DFT results

Crystal & Symmetry & Functional & Result \\
\hline
WNaCsF$_{6}$ & P$\bar{3}$1c, #163 & r2SCAN+U & Bader partial charge averaged over Cs sites 0.96 e; Bader partial charge averaged over Na sites 0.91 e; Bader partial charge averaged over W sites 2.73 e; Bader partial charge averaged over F sites -0.77 e \\
Ag$_{2}$Ba$_{6}$O & P2$_{1}$/c, #14 & r²SCAN & Bader partial charge averaged over Ba sites 0.86 e; Bader partial charge averaged over Ag sites -1.79 e; Bader partial charge averaged over O sites -1.50 e \\
C$_{9}$H$_{9}$N$_{3}$O$_{6}$RbS$_{2}$V & P$\bar{1}$, #2 & r2SCAN+rVV10 & Bader partial charge averaged over Rb sites 0.89 e; Bader partial charge averaged over V sites 2.13 e; Bader partial charge averaged over C sites 0.21 e; Bader partial charge averaged over O sites -0.89 e; Bader partial charge averaged over N sites -0.46 e; Bader partial charge averaged over H sites 0.21 e \\
Be$_{4}$BaLi$_{2}$O$_{6}$ & P4/ncc, #130 & r²SCAN & Bader partial charge averaged over Li sites 0.89 e; Bader partial charge averaged over Ba sites 1.56 e; Bader partial charge averaged over Be sites 1.76 e; Bader partial charge averaged over O sites -1.73 e \\